DFT results

Compound  Symmetry  System  Functional  Remark  Surface energy γ [J/m²]  expt.
Pt  Fm-3m  (110) surface, 12.5 Å film  EAM (force field)  -  1.75  Pt (Fm-3m): mean surface energy 2.28 J/m² (polycrystal)
SnGe  P63/mmc  (11-20) surface, 8.2 Å film  DFT-LDA  doubtful: it includes the strain energy of another functional's geometry  0.70  -
MoSi2-type FeAl$_{2}$  -  (110)-oriented surface, film thickness 6.3 Å  DFT-LDA  doubtful: it includes the strain energy of another functional's geometry  2.20  -
Ti$_{2}$NCl  P$\bar{6}$m2  (11$\bar{2}$0)-oriented surface, film thickness 4.5 Å  GGA-PBE  -  0.86  -
TiO2  Pnma  (001) surface, 4.5 Å film  SCAN  doubtful: it includes the strain energy of another functional's geometry  0.86  TiO2 (rutile, P42/mnm): mean surface energy 2.2 J/m² (calorimetry)
TiNbC$_{2}$ (titanium niobium carbide)  R$\bar{3}$m  (10$\bar{1}$0)-oriented surface, film thickness 5.4 Å  r²SCAN  doubtful: it includes the strain energy of another functional's geometry  3.86  -
C54 TiGe$_{2}$  Fddd  (010)-oriented surface, film thickness 10.7 Å  GGA-PBE  doubtful: it includes the strain energy of another functional's geometry  1.27  -
Ge2N2O  Cmc21  (010) surface, 5.8 Å film  GGA-PBE  -  1.44  -
Pd-Fe compound Pd$_{3}$Fe  Pmmn  (100)-oriented surface, film thickness 8.9 Å  GGA-PBE  -  1.44  -
alpha-MoSi2  I4/mmm  (001) surface, 15.7 Å film  DFT-LDA  doubtful: it includes the strain energy of another functional's geometry  2.73  -
corundum-type In$_{2}$O$_{3}$  R$\bar{3}$c  (0001)-oriented surface, film thickness 4.9 Å  GGA-PBEsol  doubtful: it includes the strain energy of another functional's geometry  1.16  -
Ca-Mg compound CaMg  R$\bar{3}$m  (11$\bar{2}$0)-oriented surface, film thickness 14.8 Å  GGA-PBE  -  0.48  -
Co-Fe compound CoFe  Pm$\bar{3}$m  (110)-oriented surface, film thickness 9.9 Å  DFT-LDA  doubtful: it includes the strain energy of another functional's geometry  3.10  -
Ca$_{2}$CuO$_{2}$Cl$_{2}$  I4/mmm  (100)-oriented surface, film thickness 5.7 Å  GGA-PBE  doubtful: it includes the strain energy of another functional's geometry  0.86  -
CsRbGeF$_{6}$  F$\bar{4}$3m  (110)-oriented surface, film thickness 9.5 Å  SevenNet-l3i5 (machine-learned potential)  -  0.15  -
RuS$_{2}$ (ruthenium sulfide)  Pnnm  (001)-oriented surface, film thickness 19.8 Å  GGA-PBE  -  1.39  -
Ru-Co compound RuCo  P$\bar{3}$m1  (10$\bar{1}$0)-oriented surface, film thickness 4.6 Å  GGA-PBE  -  2.41  -
AuIn2  P4/nmm  (100) surface, 5.3 Å film  r2SCAN+rVV10  doubtful: it includes the strain energy of another functional's geometry  0.75  -
Ni-Co-Al compound NiCoAl  F$\bar{4}$3m  (110)-oriented surface, film thickness 3.9 Å  MACE-MPA-0 (machine-learned potential)  -  1.41  -
MgNi$_{2}$P (magnesium nickel phosphide)  Pnma  (100)-oriented surface, film thickness 12.8 Å  GGA-PBE  doubtful: it includes the strain energy of another functional's geometry  1.34  -
Bi$_{2}$OSe$_{2}$  P4/nmm  (100)-oriented surface, film thickness 4.0 Å  GGA-PBEsol  -  0.32  -
TaMoCN  P3m1  (11$\bar{2}$0)-oriented surface, film thickness 8.7 Å  GGA-PBEsol  -  2.88  -
Fe-Ni compound FeNi$_{2}$  P2/m  (001)-oriented surface, film thickness 6.0 Å  optB88-vdW  doubtful: it includes the strain energy of another functional's geometry  2.59  -
NiSi$_{2}$ (nickel silicide)  Fm$\bar{3}$m  (111)-oriented surface, film thickness 18.7 Å  GGA-PBEsol  -  1.23  -
VCoNiSi6  I4mm  (100) surface, 5.4 Å film  GGA-PBE  doubtful: the cell's symmetry or starting geometry may have kept it from a lower structure  1.51  -
ordered Cd$_{0.5}$Zn$_{0.5}$Se  P3m1  (11$\bar{2}$0)-oriented surface, film thickness 8.1 Å  DFT-LDA  -  0.38  -
ilmenite NiTiO3  R-3  (10-11) surface, 8.4 Å film  PBEsol+U  doubtful: it includes the strain energy of another functional's geometry  1.38  -
CdHg2ZnS4  Cm  (010) surface, 6.2 Å film  MACE-MPA-0 (machine-learned potential)  -  0.27  -
AuCuSb$_{2}$ (gold copper antimonide)  P$\bar{3}$m1  (10$\bar{1}$0)-oriented surface, film thickness 11.1 Å  PET-OMAD-S (machine-learned potential)  -  0.51  -
Ti$_{2}$CN  Cmmm  (010)-oriented surface, film thickness 17.0 Å  PET-OMAD-S (machine-learned potential)  -  1.70  -
zinc-blende InP  F-43m  (110) surface, 4.2 Å film  PET-MAD-S 1.6+D3(BJ) (machine-learned potential)  -  0.72  surface energy 0.86 J/m² (single crystal, (110) face, indentation bend fracture)
delta1-MoN  -  (11$\bar{2}$0)-oriented surface, film thickness 8.5 Å  GGA-PBEsol  -  2.25  -